DFT results

C<sub>8</sub>H<sub>20</sub>ClCrNO<sub>3</sub> in C2; HSE06; calculated least direct gap: 4.65 eV; calculated band gap with spin-orbit coupling: 4.62 eV
HfNiPdZn in I-4m2; r²SCAN; calculated band gap: 0.00 eV
SrIrPdGa<sub>2</sub> in P4/nmm; r²SCAN; electrons per atom (filled shells, Ga 4p): 2.2; band centre from the Fermi level (filled shells, Ga 4p): -3.12 eV
Cu<sub>2</sub>Si in C2/c; r²SCAN; nearest neighbours (Cu–Cu): 2.48 Å; nearest neighbours (Cu–Si): 2.48 Å